Simulation summary

When Ag is calculated with GGA-PBEsol, the Poisson's ratio from the Hill-averaged bulk and shear moduli is 0.344, the aggregate compressional wave velocity VP is 4.054 km/s, the speed of sound (shear waves, polycrystal) is 1.974 km/s and the Debye temperature (elastic) is 258.6 K. In experiments on it, the Poisson's ratio is 0.37 (fcc, 298 K), the longitudinal speed of sound is 3.83 km/s, the transverse speed of sound is 1.59 km/s (polycrystal, 293 K) and the Debye temperature is 225 K (fcc, bulk value).
We ran GGA-PBE on BaCaRu2O6 (Fm-3m) and found that its Poisson's ratio from the Hill-averaged bulk and shear moduli is 0.289, its aggregate compressional wave velocity VP is 6.468 km/s, its speed of sound (shear waves, polycrystal) is 3.526 km/s and its Debye temperature (elastic) is 503.0 K.